First-principles data

4H-silicon carbide in P63mc, no. 186, fluorine dopant on a carbon site, 4H phase, off-center F_C(h) in the -1 charge state by HSE06 (partly with r²SCAN force constants) + T-matrix (remark: not checked against measurements; the defect's scattering is probably a little low; a charged defect's resonance can depend on the cell's size; from a small supercell, whose images affect the defect strongly) -> lowest phonon scattering resonance frequency (sharp or broad) from phase-shift analysis 4.7 THz
perovskite-type BaZrO3 in which yttrium replaces 1 of the zirconium atoms and fluorine replaces 1 of the oxygen atoms in 8 formula units, Cm symmetry, lowest in energy of the configurations tested, zero-stress cell, axes a_pc ≤ b_pc ≤ c_pc, single domain at constant strain and 0 K by DFT (PBEsol) (remark: the same calculation in r2SCAN+rVV10 missed its lab check; the cell is polar, so this may be a frozen ferroelectric's response) -> orientationally averaged static dielectric constant 49.4, static dielectric constant along a 54.3, static relative permittivity along the b axis 46.9, static dielectric constant along c 46.9
ditungsten nitride in I41/amd, no. 141 by PBEsol on rescaled r²SCAN geometries (remark: not checked against measurements) -> bulk ballistic G/A along [110] (T = 300 K) 0.907 ×10¹⁵ S/m²
rutile germanium oxide in P42/mnm, no. 136, defect pair of an aluminum dopant on a germanium site and a gallium dopant on a germanium site, charge -1, spin 1/2, about Cs symmetry, nucleus: O with 3 Ge at 1.89 to 1.90 Å, 2.64 Å from the atom with the most spin, mean of 2 alike by r²SCAN on HSE06 geometries (remark: in a test radical the isotropic part was over 25% off the all-electron value) -> ¹⁷O A_iso -4.04 MHz, ¹⁷O anisotropic HFCC A_aniso (A∥ = A_iso + 2A_aniso) -5.72 MHz
glassy Hf2Si2O5N2, reaction Hf-O + NH3 → Hf-NH2 + H-O of one molecule with one Hf-O bond, for one 2.24 Å bond chosen for a low-energy transition state, attacked Hf bonded to 6 O, leaving O bonded to 1 Si and 2 Hf at 98° and 142° to that bond by rev-vdW-DF2 on r²SCAN+rVV10 geometries (remark: barely checked against measurements; a learned potential made the glass; other bonds change too; probably about 0.2 eV too low, to judge by coupled cluster on molecules; the search is unsure in glasses with a metal; includes a lasting rearrangement of the glass) -> energy of the transition state with respect to the separated reactants (free molecule and glass) -0.17 eV
reaction Mo(CH2CHCH2)Cp(CO)2* → Mo(CH2CHCH2)Cp(CO)* + CO* on Mo(110) precovered with 11.4 H per nm², simulation cell of 1.75 nm² in the surface plane by r²SCAN+rVV10//rev-vdW-DF2 (remark: the same calculation in rev-vdW-DF2 missed its lab check on clean surfaces' barriers; an adsorbed state may be short-lived; the barrier may be far too high, as the top wasn't joined to the reactant; no saddle, as the path falls straight to the products) -> E_a along the proposed path (from the adsorbed reactant) 0.62 eV
AlCl3 adsorbed on the (10-11) facet of Ni2Al3 with Al as the terminating layer by RPBE//rev-vdW-DF2 (remark: the same calculation in rev-vdW-DF2 missed its lab check on binding energies) -> ΔG_ads (harmonic approximation, 200 °C, 10 Pa) -0.56 eV, ΔG_ads (harmonic approximation, 300 °C, 10 Pa) -0.31 eV, ΔG_ads (harmonic approximation, 400 °C, 10 Pa) -0.07 eV
Nb3Al in Pm-3n, Cl at a vacancy of Nb near Nb on Al's site by PBEsol + defect scattering theory (remark: not checked against measurements; the lattice has imaginary phonons in one or more functionals; may not be converged with the cell's size; may depend on the cell's size) -> dilute-limit defect resistivity per at.% 54.8 μΩ cm per at.%
theta-aluminium oxide, defect pair of a silicon dopant on an aluminum site and a vacant aluminum site, -2 charge state, C_2h symmetry by RPBE at r²SCAN's lattice -> mean Si–O distance (defect Si to 2 O neighbours) 1.760 Å
otherwise H-saturated Si(110) surface, band of the Si-H stretch of SiH bonded to three Si (4 modes per cell) beside the reacting site before the step GeCl4(g) → GeCl3* + Cl* (at two bonded surface atoms (bare Si and bare Si)), lateral cell size 1.3 nm² by DFT (PBEsol) (remark: not checked against measurements; rough, from few k-points) -> IR intensity per cell summed over both in-plane directions 280 km/mol
aqueous [Cd(C3H2O4)2(H2O)3]²⁻, octahedral, singlet, ligand bound by 3 carboxyl O; ligand, in any protonation state: malonate by ωB97M-V/SMD//B3LYP-D4 with 12 explicit outer waters (remark: a structure keeps a stray imaginary mode) -> summed IAO partial charge of the outer waters -0.45 e
H interstitial at SiO2/polar Al0.25Ga0.75N interfaces, a-SiO2, 1.5 Å from interface 1 on metal-polar Al0.25Ga0.75N(0001), 1 O neighbours for q = +1, 1 Ga neighbours for q = -1 by HSE06 hybrid DFT (remark: one site in one model; a metastable level; the H stays a proton, with its electrons on the stack's own atoms; this method missed its lab check; includes rebonding) -> vertical CTL from q = 0 to q = +1 with respect to the Al0.25Ga0.75N VBM 1.75 eV, energy gained by relaxing the defect in charge state +1 from the geometry of charge state 0 1.68 eV, mass-weighted displacement ΔQ between charge states +1 and 0 18.4 amu^½ Å
the reaction AlH2(N(CH3)2)* → AlH2* + N(CH3)2* on Al-terminated D023-ZrAl3(110) by harmonic transition-state theory on optB88-vdW//rev-vdW-DF2 (remark: the same calculation in rev-vdW-DF2 missed its lab check on barriers) -> 200 °C forward rate constant, log10(k/s⁻¹) 5.1, 300 °C forward rate constant, log10(k/s⁻¹) 6.6, 400 °C forward rate constant, log10(k/s⁻¹) 7.6, lg(k_rev/s⁻¹) at 300 °C, site-normalised, unit coverages 6.9, log10 of the reactive sticking probability at 300 °C 0.0
the gas-phase abstraction Ti(CH3CH(CH3)O)4 + H → Ti(CH3CH(CH3)O)3(CH3C(CH3)O) + H2 by ωB97X-D3(BJ) -> q_Hirshfeld(Ti) in product 1 0.59 e, internuclear distance R(H–H) of the bond created in the second product 0.76 Å, bond order (Mayer) of the H-H bond created in the second product 1.00
reactant complex (RC) of the protolysis Al(NH2)Cl2(g) + NH3(g) → Al(NH2)2Cl(g) + HCl(g), spin singlet by PBE0-D3(BJ)//ωB97X-D3(BJ) (remark: not checked against measurements) -> enthalpy at 298 K with respect to the infinitely separated reactants -131.0 kJ/mol
amorphous indium-gallium oxide (1:5 In:Ga), O atom (neighbours Ga at 1.86 Å (which has 4 O), Ga at 1.88 Å (5 O), Ga at 2.20 Å (5 O)), quenched structure 8, no defects, broadening of 1 eV, energy axis shifted so the ZnO peak matches experiment by LAK with a full core hole on r²SCAN geometries (remark: such values missed their lab check; a learned potential made the glass) -> O K-edge absorption onset at a cross section of 0.25 Mb 532.60 eV, intensity-weighted mean energy of the O K-edge absorption (528–548 eV) 538.62 eV, energy position of peak 1 of 4 in the O K-edge X-ray absorption near-edge structure 534.5 eV, O K-edge absorption peak energy (2nd of 4 peaks) 539.3 eV, O K-edge absorption peak energy (3rd of 4 peaks) 542.6 eV, E_peak (O K-edge XAS, peak 4 of 4) 544.7 eV
CH3OH* dissociation to CH2OH* and H* on Ir(111) with 1.9 preadsorbed methylcyclopentadienyl groups per nm², simulation cell of 1.61 nm² in the surface plane by rev-vdW-DF2 -> carbon-hydrogen distance in the activated complex (bond being broken) 1.53 Å, absolute value of the transition-state imaginary frequency, frozen slab 754 cm^-1, q_Bader(ads) at the TS 0.00 e, ZPE correction to E_a,fwd -0.12 eV
distorted form of the adsorbate-free c-TaN(100) surface, C atom (bonded to 2 O and C, and to Ta of the surface) of intact adsorbed CF3COOH, areal coverage of 0.65 per square nanometer by PBEsol ΔSCF on r²SCAN+rVV10 geometries (remark: its lab check passed, but had no case like this; the thin slab distorts; the surface is metastable, as it has a lower form; the slab is probably too thin, so it may be 0.4 eV off) -> C 1s binding energy (referenced to the Fermi level, calibrated to one measured line) 286.89 eV
(0001)-oriented beta-Si3N4 with surface concentrations of 6.0 NH2/nm2 and 6.0 NH/nm2, reaction N-H* + B(OEt)3 → N-B(OEt)2* + EtOH (first ligand exchange), periodic cell with a 1.50 nm² cross section by transition-state theory on r²SCAN+rVV10 (remark: this method missed its lab check on barriers) -> log10 k for the surface reaction of the adsorbed reactant (k in s⁻¹, 100 °C) -3.5, log10 k for the surface reaction of the adsorbed reactant (k in s⁻¹, 200 °C) -0.2, log10 k for the surface reaction of the adsorbed reactant (k in s⁻¹, 300 °C) 2.0, log10 k for the surface reaction of the adsorbed reactant (k in s⁻¹, 400 °C) 3.5
Pt2Al3 in P-3m1, no. 164, suspended 0.98 nm diameter [2-1-10]-oriented nanowire, 20 atoms per unit cell, composition Al12Pt8 by PBEsol on rescaled r²SCAN geometries (remark: this method missed its lab check on elements' work functions; partly reconstructed from the ideal cut) -> WF 4.31 eV
prereaction complex for the ligand exchange HfF4(g) + SiH(CH3)3(g) → HfHF3(g) + SiF(CH3)3(g), spin singlet by PBE0-D3(BJ)//ωB97X-D3(BJ) (remark: not checked against measurements) -> enthalpy at 298 K with respect to the infinitely separated reactants -31.8 kJ/mol
monoclinic ZrO2 in P21/c, Sc on Zr's site next to Sc on Zr's site, charge 0 by r2SCAN meta-GGA (remark: such values missed their lab check) -> initial-state ΔBE(O 1s) vs. defect-free crystal (single atom at r = 4.1 Å from defect center) -0.18 eV, initial-state ΔBE(O 1s) vs. defect-free crystal (single atom at r = 4.6 Å from defect center) 0.18 eV, initial-state ΔBE(O 1s) vs. defect-free crystal (single atom at r = 4.9 Å from defect center) 0.25 eV
alpha-quartz SiO2 in P3221, Al on Si's site next to Ga on Si's site, charge -1, spin 1/2, about C1 symmetry, nucleus: O with 1 Si at 1.58 Å and 1 Al at 1.70 Å, 2.71 Å from the atom with the most spin by r²SCAN on HSE06 geometries (remark: in a test radical the isotropic part was over 25% off the all-electron value) -> ¹⁷O A_iso -3.18 MHz, ¹⁷O anisotropic HFCC A_aniso (A∥ = A_iso + 2A_aniso) -6.80 MHz
antipolar o-ZrO2 (Pbca) with 3.12% of cation sites occupied by Sr and 3.12% by W, fully relaxed Zr30SrWO64 supercell, one special quasi-random structure by HSE06 on r²SCAN+rVV10 geometries (remark: not checked against measurements) -> total energy difference with respect to the polar Pca2_1 polymorph -7.5 meV per formula unit